When one impact of a neutral 50 eV Ar atom on (2×1)-reconstructed Si$_{0.5}$Ge$_{0.5}$(100) surface with every dimer atom capped by a single Cl (incident along the normal, aimed at a point 0.1 Å from the highest Si atom, on a line that passes 0.64 Å from Cl 1.9 Å above the top and 0.10 Å from Si at the top, slab at 0 K) is calculated with r2SCAN molecular dynamics (remark: one trajectory, not a mean), the shortest distance reached between the projectile and any chlorine atom is 1.44 Å, the shortest distance reached between the projectile and any germanium atom is 1.94 Å, the shortest distance reached between the projectile and any silicon atom is 2.60 Å, the largest recoil energy imparted to any one silicon atom of the target is 7.59 eV, the largest recoil energy imparted to any one germanium atom of the target is 11.37 eV and the largest recoil energy imparted to any one chlorine atom of the target is 30.94 eV.